{"formula": "Ru(Me-amd)2(CO)2 adsorbed on Ru(10-15) precovered with 5.9 O per nm²", "case": "1.69 nm² cell, Me-amd: N,N'-dimethylacetamidinate", "xc": "rev-vdW-DF2", "remark": "the layer rearranges into a higher form than its reference, and a lower one may exist; the search may have missed a lower arrangement of the layer", "longest Ru-C bond length within the adsorbate [Å]": 1.99, "longest C-O bond length within the adsorbate [Å]": 1.21}